DFT results

We ran r2SCAN meta-GGA on trigonal SrMg2F6 (P-31m, trigonal) and found that its formation energy is -3.95 eV/atom.
We ran DFT-LDA on tetragonal KNa4CuO2Se (P4/mmm, tetragonal) and found that its formation energy is -1.20 eV/atom.
We ran HSE06 hybrid DFT on Ru3Rh (P63/mmc) (remark: doubtful: it includes the strain energy of another functional's geometry) and found that its formation energy is 0.01 eV/atom.
We ran r2SCAN meta-GGA on rhombohedral LaNiCu2 (R3m, rhombohedral) and found that its formation energy is -0.19 eV/atom.
When cubic Be4S3O (P-43m, cubic) is calculated with DFT (PBEsol), the formation energy is -1.36 eV/atom.
We ran DFT (PBEsol) on rhombohedral Mg7S3SeTe3 (R3m, rhombohedral) and found that its formation energy is -1.08 eV/atom.
We ran r²SCAN+SOC on AgMgCuSe2 (P2/c) and found that its formation energy is -0.57 eV/atom.
We ran MACE-MPA-0 (machine-learned potential) on monoclinic Ti2MoC (C2/m, monoclinic) and found that its formation energy is -0.45 eV/atom.
We ran SCAN+rVV10 on Hf2Ti3Ir (R-3m) and found that its formation energy is -0.52 eV/atom.
When tetragonal LaRhPb3 (I4mm, tetragonal) is calculated with DFT (PBEsol), the formation energy is -0.35 eV/atom.
We ran DFT-LDA on MgGeSe2 (P63mc) and found that its formation energy is -0.60 eV/atom.
When cubic KSrHgSb (F-43m, cubic) is calculated with DFT (PBEsol), the formation energy is -0.63 eV/atom.
We ran DFT (PBEsol) on hexagonal NaBeAs (P-6m2, hexagonal) and found that its formation energy is -0.36 eV/atom.
We ran HSE06+D3(BJ) on orthorhombic PtNO2F6 (Cmmm, orthorhombic) (remark: doubtful: it relaxed to a cell whose proportions differ from the given one's by over 8%) and found that its formation energy is -0.92 eV/atom.
We ran r2SCAN meta-GGA on orthorhombic PbGe5C2 (Pmm2, orthorhombic) and found that its formation energy is 0.53 eV/atom.
We ran MACE-MPA-0 (machine-learned potential) on tetragonal CaNb2Ir2 (I4/mmm, tetragonal) and found that its formation energy is -0.46 eV/atom.
When tetragonal ZrTi2InC (P4/mmm, tetragonal) is calculated with WC, the formation energy is -0.62 eV/atom.
When tetragonal TaNiGe2 (P4/mmm, tetragonal) is calculated with DFT (PBEsol), the formation energy is -0.02 eV/atom.
We ran r²SCAN+D3(BJ) on rhombohedral MgZn4S4Se (R3m, rhombohedral) (remark: doubtful: it includes the strain energy of another functional's geometry) and found that its formation energy is -1.11 eV/atom.
When rhombohedral AuGaS2 (R-3m, rhombohedral) is calculated with HSE06 hybrid DFT, the formation energy is -0.47 eV/atom.
We ran r2SCAN meta-GGA on orthorhombic Zn2CdSe2Te (Cmc21, orthorhombic) and found that its formation energy is -0.72 eV/atom.
When hexagonal Zr4AlAsN2 (P-6m2, hexagonal) is calculated with PET-MAD-S 1.6 (machine-learned potential), the formation energy is -1.37 eV/atom.
We ran r2SCAN meta-GGA on monoclinic Cd6Te4SSe (Cm, monoclinic) and found that its formation energy is -0.63 eV/atom.
When rhombohedral BaBiAsB2O7 (R3, rhombohedral) is calculated with r2SCAN meta-GGA, the formation energy is -2.22 eV/atom.
When hexagonal WMoS4 (P-6m2, hexagonal) is calculated with rVV10, the formation energy is -0.93 eV/atom.
When rhombohedral ZnReO3 (R-3, rhombohedral) is calculated with r2SCAN meta-GGA, the formation energy is -1.48 eV/atom.
When Cu3Ag3O2 (P1) is calculated with MACE-MPA-0 (machine-learned potential), the formation energy is -0.15 eV/atom.
When hexagonal ErHAt2 (P63/mmc, hexagonal) is calculated with rVV10, the formation energy is -1.08 eV/atom.
We ran vdW-DF3-opt1 on tetragonal Pt4Pd6LiCu (I4/mmm, tetragonal) and found that its formation energy is -0.10 eV/atom.
When MgCd3HgSeTe4 (Cm) is calculated with DFT (PBEsol), the formation energy is -0.44 eV/atom.
We ran DFT-LDA on cubic Ta3Te (Pm-3n, cubic) and found that its formation energy is 0.02 eV/atom.
We ran r2SCAN meta-GGA on tetragonal La2ZnGa3Al4 (P-4m2, tetragonal) and found that its formation energy is -0.51 eV/atom.